Calculations on an isolated pair of neutral Be and Pt atoms (lowest electronic state found, relative to the separate atoms) with scalar-relativistic PBE0 (remark: not checked against measurements) yield a pair interaction energy at an interatomic distance of 0.45 Å of 683.4 eV, a pair interaction energy at an interatomic distance of 0.5 Å of 499.1 eV and a pair interaction energy at an interatomic distance of 0.6 Å of 281.1 eV.
Calculations on a pair of neutral Rb and W atoms in vacuum (ΔE = E_pair − ΣE_atom, lowest electronic state identified) with scalar-relativistic LDA (remark: not checked against measurements) yield a pair interaction energy at an interatomic distance of 0.35 Å of 9276.1 eV, a pair interaction energy at an interatomic distance of 0.4 Å of 6356.5 eV, a pair interaction energy at an interatomic distance of 0.45 Å of 4483.4 eV, a pair interaction energy at an interatomic distance of 0.5 Å of 3197.4 eV, a pair interaction energy at an interatomic distance of 0.6 Å of 1672.8 eV and a pair interaction energy at an interatomic distance of 0.7 Å of 945.5 eV.
With scalar-relativistic Hartree-Fock, we obtain for a pair of neutral Xe and Hf atoms in vacuum (ΔE = E_pair − ΣE_atom, lowest electronic state identified) (remark: not checked against measurements; lacks spin-orbit coupling, which matters here) a pair interaction energy at an interatomic distance of 3.25 Å of 0.535 eV and a pair interaction energy at an interatomic distance of 3.5 Å of 0.348 eV.
With scalar-relativistic CCSD(T), we obtain for a pair of neutral Br and Re atoms in vacuum (ΔE = E_pair − ΣE_atom, lowest electronic state identified) (remark: not checked against measurements; lacks spin-orbit coupling, which matters here) a pair interaction energy at an interatomic distance of 1.8 Å of 3.448 eV and a pair interaction energy at an interatomic distance of 2 Å of -0.692 eV.
Calculations on a pair of neutral S and Se atoms in vacuum (ΔE = E_pair − ΣE_atom, lowest electronic state identified) with scalar-relativistic CCSD(T) (remark: not checked against measurements) yield a pair interaction energy at an interatomic distance of 1.5 Å of 5.837 eV, a pair interaction energy at an interatomic distance of 1.6 Å of 1.494 eV, a pair interaction energy at an interatomic distance of 1.8 Å of -2.656 eV and a pair interaction energy at an interatomic distance of 2 Å of -3.700 eV.
Calculations on a pair of neutral Fe and Cs atoms in vacuum (ΔE = E_pair − ΣE_atom, lowest electronic state identified) with scalar-relativistic ωB97M-V (remark: not checked against measurements) yield a pair interaction energy at an interatomic distance of 2.2 Å of 1.040 eV, a pair interaction energy at an interatomic distance of 2.4 Å of 0.292 eV and a pair interaction energy at an interatomic distance of 2.6 Å of -0.122 eV.
Calculations on an isolated pair of neutral Cr and Lu atoms (lowest electronic state found, relative to the separate atoms) with scalar-relativistic r2SCAN (remark: not checked against measurements) yield a pair interaction energy at an interatomic distance of 0.3 Å of 9457.1 eV, a pair interaction energy at an interatomic distance of 0.35 Å of 6283.2 eV, a pair interaction energy at an interatomic distance of 0.4 Å of 4259.0 eV, a pair interaction energy at an interatomic distance of 0.45 Å of 2948.2 eV, a pair interaction energy at an interatomic distance of 0.5 Å of 2094.5 eV and a pair interaction energy at an interatomic distance of 0.6 Å of 1126.4 eV.
Calculations on a pair of neutral Mn and Y atoms in vacuum (ΔE = E_pair − ΣE_atom, lowest electronic state identified) with scalar-relativistic CCSD(T) (remark: not checked against measurements) yield a pair interaction energy at an interatomic distance of 0.35 Å of 4430.3 eV, a pair interaction energy at an interatomic distance of 0.4 Å of 3058.3 eV, a pair interaction energy at an interatomic distance of 0.45 Å of 2196.1 eV, a pair interaction energy at an interatomic distance of 0.5 Å of 1610.6 eV, a pair interaction energy at an interatomic distance of 0.6 Å of 907.3 eV and a pair interaction energy at an interatomic distance of 0.8 Å of 301.4 eV.
With scalar-relativistic r2SCAN, we obtain for a pair of neutral Sr and Ir atoms in vacuum (ΔE = E_pair − ΣE_atom, lowest electronic state identified) (remark: not checked against measurements; lacks spin-orbit coupling, which matters here) a pair interaction energy at an interatomic distance of 1.8 Å of 1.119 eV, a pair interaction energy at an interatomic distance of 2 Å of -1.593 eV and a pair interaction energy at an interatomic distance of 2.2 Å of -2.751 eV.
With scalar-relativistic PBE0, we obtain for a pair of neutral Na and Pd atoms in vacuum (ΔE = E_pair − ΣE_atom, lowest electronic state identified) (remark: not checked against measurements) a pair interaction energy at an interatomic distance of 0.5 Å of 987.1 eV, a pair interaction energy at an interatomic distance of 0.6 Å of 553.7 eV, a pair interaction energy at an interatomic distance of 0.7 Å of 330.7 eV, a pair interaction energy at an interatomic distance of 0.8 Å of 205.7 eV, a pair interaction energy at an interatomic distance of 0.9 Å of 130.9 eV and a pair interaction energy at an interatomic distance of 1 Å of 83.88 eV.
With scalar-relativistic CCSD(T), we obtain for an isolated pair of neutral Cu and Xe atoms (lowest electronic state found, relative to the separate atoms) (remark: not checked against measurements) a pair interaction energy at an interatomic distance of 2.2 Å of 0.771 eV, a pair interaction energy at an interatomic distance of 2.4 Å of 0.309 eV and a pair interaction energy at an interatomic distance of 2.6 Å of 0.134 eV.
With scalar-relativistic MP2, we obtain for a pair of neutral Be and Ga atoms in vacuum (ΔE = E_pair − ΣE_atom, lowest electronic state identified) (remark: not checked against measurements) a pair interaction energy at an interatomic distance of 0.35 Å of 709.3 eV, a pair interaction energy at an interatomic distance of 0.4 Å of 515.5 eV, a pair interaction energy at an interatomic distance of 0.45 Å of 383.4 eV, a pair interaction energy at an interatomic distance of 0.5 Å of 287.2 eV, a pair interaction energy at an interatomic distance of 0.6 Å of 163.0 eV and a pair interaction energy at an interatomic distance of 0.7 Å of 95.80 eV.